First-principles data

Compound & Method & Remark & Migration energy of the Pd–vacancy pair on Ir sites [eV] \\
\hline
Pd migration in bulk fcc Ir & DFT (PBEsol) & the same calculation in r2SCAN missed its lab check & 2.74 \\